K2Al(CO3)(PO4) (P21/m) by r2SCAN -> theoretical minimum direct band gap 5.78 eV